ωB97X-D3(BJ) gives gaseous InMe(SMe)⁺ (singlet, cation of: (methanethiolato)(methyl)indium) a net Hirshfeld charge on the In atom of 0.87 e, a charge on the methyl ligand from Hirshfeld population analysis of 0.04 e and a Hirshfeld charge on the methanethiolato ligand of 0.08 e.